First-principles data

Calculations on Ba2PdCu3Sn4 [#115] with DFT (r2SCAN) yield an average Bader volume per Ba atom of 26.3 Å³, an average Bader volume per Pd atom of 23.0 Å³, an average Bader volume per Cu atom of 18.7 Å³ and an average Bader volume per Sn atom of 26.7 Å³. Calculations on FeAl5 [#51] with DFT (r2SCAN) yield an average Bader volume per Fe atom of 28.1 Å³ and an average Bader volume per Al atom of 12.5 Å³. With DFT (r2SCAN), we obtain for MnPd6Ge [P4/mmm] an average Bader volume per Mn atom of 10.9 Å³, an average Bader volume per Pd atom of 15.7 Å³ and an average Bader volume per Ge atom of 13.4 Å³. With DFT (r2SCAN), we obtain for Pb5(PO4)3Br [P63/m] an average Bader volume per Pb atom of 21.2 Å³, an average Bader volume per P atom of 2.9 Å³, an average Bader volume per O atom of 15.1 Å³ and an average Bader volume per Br atom of 29.7 Å³. Calculations on MgV2Pt9 [#123] with DFT (r2SCAN) yield an average Bader volume per Mg atom of 5.0 Å³, an average Bader volume per V atom of 9.1 Å³ and an average Bader volume per Pt atom of 17.3 Å³. Calculations on BaAgZnGa2 [#119] with DFT (r2SCAN) yield an average Bader volume per Ba atom of 26.3 Å³, an average Bader volume per Ag atom of 23.3 Å³, an average Bader volume per Zn atom of 19.6 Å³ and an average Bader volume per Ga atom of 22.1 Å³. With DFT (r2SCAN), we obtain for Ca4Al6CrO16 [I-4] an average Bader volume per Ca atom of 13.4 Å³, an average Bader volume per Al atom of 3.5 Å³, an average Bader volume per Cr atom of 7.5 Å³ and an average Bader volume per O atom of 19.7 Å³. With DFT (r2SCAN), we obtain for Cs2NaInH6 [#225] an average Bader volume per Cs atom of 34.9 Å³, an average Bader volume per Na atom of 10.6 Å³, an average Bader volume per In atom of 17.1 Å³ and an average Bader volume per H atom of 12.7 Å³. With DFT (r2SCAN), we obtain for CaMg3Si4O12 [#5] an average Bader volume per Ca atom of 11.2 Å³, an average Bader volume per Mg atom of 4.9 Å³, an average Bader volume per Si atom of 2.8 Å³ and an average Bader volume per O atom of 15.0 Å³. With r2SCAN+rVV10, we obtain for Ta2VTe2Se4 [#156] an average Bader volume per Ta atom of 14.1 Å³, an average Bader volume per V atom of 11.2 Å³, an average Bader volume per Te atom of 33.3 Å³ and an average Bader volume per Se atom of 28.0 Å³. With DFT (r2SCAN), we obtain for TiCrAs [#62] an average Bader volume per Ti atom of 11.2 Å³, an average Bader volume per Cr atom of 12.5 Å³ and an average Bader volume per As atom of 21.1 Å³. Calculations on Sc5AuZn4 [#123] with DFT (r2SCAN) yield an average Bader volume per Sc atom of 12.0 Å³, an average Bader volume per Au atom of 28.4 Å³ and an average Bader volume per Zn atom of 24.5 Å³. With DFT (r2SCAN), we obtain for Rh3PtZn4 [#123] an average Bader volume per Rh atom of 16.1 Å³, an average Bader volume per Pt atom of 18.2 Å³ and an average Bader volume per Zn atom of 10.3 Å³. With DFT (r2SCAN), we obtain for Ta2NbMn3 [#123] an average Bader volume per Ta atom of 14.6 Å³, an average Bader volume per Nb atom of 14.1 Å³ and an average Bader volume per Mn atom of 13.9 Å³. Calculations on ScPd5P [P4/mmm] with DFT (r2SCAN) yield an average Bader volume per Sc atom of 9.8 Å³, an average Bader volume per Pd atom of 17.0 Å³ and an average Bader volume per P atom of 12.7 Å³. With r2SCAN+rVV10, we obtain for KLaPo2 [R-3m] an average Bader volume per K atom of 23.0 Å³, an average Bader volume per La atom of 24.8 Å³ and an average Bader volume per Po atom of 57.5 Å³. With DFT (r2SCAN), we obtain for Li2Ag2Cl5 [#46] an average Bader volume per Li atom of 3.8 Å³, an average Bader volume per Ag atom of 20.6 Å³ and an average Bader volume per Cl atom of 32.0 Å³. Calculations on Ti2AsTe2 [#166] with r2SCAN+rVV10 yield an average Bader volume per Ti atom of 10.6 Å³, an average Bader volume per As atom of 24.7 Å³ and an average Bader volume per Te atom of 34.7 Å³. Calculations on zinc diarsenide (ZnAs2) [#96] with DFT (r2SCAN) yield an average Bader volume per Zn atom of 16.9 Å³ and an average Bader volume per As atom of 26.5 Å³. With r2SCAN+U, we obtain for Mn2FeWO6 [#1] an average Bader volume per Mn atom of 10.2 Å³, an average Bader volume per Fe atom of 9.6 Å³, an average Bader volume per W atom of 8.6 Å³ and an average Bader volume per O atom of 12.4 Å³. Calculations on BaPt4Ga4 [#137] with DFT (r2SCAN) yield an average Bader volume per Ba atom of 24.3 Å³, an average Bader volume per Pt atom of 23.5 Å³ and an average Bader volume per Ga atom of 13.7 Å³. With r2SCAN+U, we obtain for NbWO5 [#15] an average Bader volume per Nb atom of 9.1 Å³, an average Bader volume per W atom of 10.0 Å³ and an average Bader volume per O atom of 13.3 Å³. Calculations on WTe3SeBr [P-1] with r2SCAN+rVV10 yield an average Bader volume per W atom of 15.1 Å³, an average Bader volume per Te atom of 32.5 Å³, an average Bader volume per Se atom of 29.3 Å³ and an average Bader volume per Br atom of 34.2 Å³. With DFT (r2SCAN), we obtain for YPd4Al8 [#139] an average Bader volume per Y atom of 15.7 Å³, an average Bader volume per Pd atom of 25.4 Å³ and an average Bader volume per Al atom of 11.4 Å³.